Computed values

rev-vdW-DF2//r²SCAN+rVV10 gives TaF₅ adsorbate on a bare germanium (100) substrate, p(2×2) buckled-dimer surface (not dissociated, surface concentration 0.78E14 cm-2) (remark: the same calculation in r2SCAN+rVV10 missed its lab check; counts from the monomer, though the vapour can be largely dimers) an adsorption energy (negative if bound) of -0.79 eV.

BEEF-vdW on rev-vdW-DF2 geometries predicts that an ordered monolayer of the aminosilane C15H36N2Si (O-H* + R-SiMe2(NMe2) → O-SiMe2R* + HNMe2, R = 11-aminoundecyl) on α-cristobalite SiO2(101) with 4.9 single silanols per nm² (2.45 molecules per nm², 2 per cell) (remark: not checked against measurements) has a reaction energy per molecule (from the uncoated surface and the gas, negative if favourable) of -1.61 eV.

ωB97M-V/SMD//B3LYP-D4 predicts that the first transition state in the aqueous cleavage of the Si-O bond of Si(CH2NH2)(OH)2-OSiH3 (a cluster model of a low-k film or a silane's monolayer) by HF (3 further explicit waters, etchant at 1 mol/L, associative path; at this point: Si-F forms) has a Si-O Wiberg bond order (bond to the leaving group) of 0.66, an intrinsic atomic orbital charge on the central Si of 1.82 e, an intrinsic atomic orbital charge on the leaving O of -1.03 e and a Si-F Wiberg bond order (forming bond) of 0.19.

r²SCAN+rVV10//rev-vdW-DF2 gives the reaction Ru(dmbd)* → Ru(CH3C(CH)C(CH2)CH3)* + H* on Ru(10-11) (dmbd: 2,3-dimethylbutadiene) (remark: the same calculation in rev-vdW-DF2 missed its lab check) an activation barrier from the adsorbed reactant of 0.46 eV.

rev-vdW-DF2 gives Rh(111) with adsorbed CH₃CH₂CH (remark: some starts fell apart, so it may be short-lived) a net Bader charge on the adsorbate of -0.17 e, a work function change on adsorption (one adsorbate per 1.01 nm²) of -0.57 eV and a highest harmonic wavenumber of the adsorbate of 3019 cm-1.

B3LYP-D4/C-PCM gives the first transition state in the aqueous cleavage of the Zr-O bond of Zr(OH)3-OZr(OH)3 (a cluster model of ZrO2) by two HF (3 further explicit waters, etchant at 1 mol/L, its parts already together, a path on which the metal first binds the new group; at this point: Zr-F forms and H transfer) a Zr-O distance (bond to the leaving group) of 2.051 Å, a magnitude of the imaginary frequency of 416 cm-1, a Zr-F distance (forming bond) of 2.832 Å and an angle between the forming bond and the bond to the leaving group of 54 degrees.

PBEsol gives In/Ta-substituted TiO₂ with the α-PbO₂ crystal structure (4 Ti-site In and 4 Ti-site Ta per 8 f.u.) (energetically preferred among sampled configurations, mechanically free) (remark: the same calculation in r2SCAN+rVV10 missed its lab check; these methods wrongly put other TiO2 phases below rutile; the α-PbO2-type cell's phonons weren't tested) an energy relative to the rutile phase of -130.5 meV per formula unit.

RPBE at r²SCAN's lattice predicts that a C_Si-Te_Si pair in c-Si (+1 charge state, C_3v configuration) has a mean distance from C to 3 Si neighbours (for the defect's C, 64-site cell, one k-point) of 1.925 Å.

LAK ΔSCF on r²SCAN geometries gives an O atom (bonded to 4 Al at 1.91 to 1.98 Å; 4.7 Å into the amorphous Al2O3 from the electrode's outer plane) in a stack of Ru(0001)/a-Al₂O₃/Ru(0001) (remark: atoms' shifts narrowly missed their lab check; one small model of the interface; the stack has a lower, rebuilt form; the oxide's binding energies are probably too high) a core-level O 1s binding energy (from the Fermi level, calibrated to one measured line) of 531.81 eV.

HSE06 on r²SCAN geometries predicts that a Zn atom (bonded to 4 O; 3.61 Å from the defect) at interstitial H (charge +1; as a hydroxyl; nearest metals Zn at 2.4 Å, Zn at 2.5 Å, Ga at 2.6 Å, In at 2.8 Å and Zn at 2.8 Å) in amorphous InGaZnO4 (cooled at 270 K/ps) (remark: such values missed their lab check; a learned potential made the glass; includes a lasting rearrangement of the glass) has a quadrupole coupling C_Q of ⁶⁷Zn of 15.6 MHz.

harmonic transition-state theory on RPBE//rev-vdW-DF2 gives HF* → F* + H* on F-precovered Ir(111) (13.6 F atoms/nm²) (supercell area of 1.03 nm²) (remark: only an estimate, as no saddle converged; may be too fast, as any rise to the separated fragments isn't counted; a reactant or product has no intact minimum) a log10 of the backward rate constant in s⁻¹ (300 °C, per site at unit coverages) of 3.7.

r²SCAN+rVV10 gives Mg-doped m-Hf₀.₅Zr₀.₅O₂ (P21/c), 3.12 cat% Mg, with 1.56% compensating O vacancies (εxx = εyy = 0% referred to the polar phase's (111) plane, this phase's own lowest-energy orientation, one SQS realization, Zr₁₆Hf₁₅MgO₆₃) (remark: not checked against measurements; the monoclinic phase is strongly distorted) an energy relative to the polar Pca21 film of 46.7 meV per formula unit.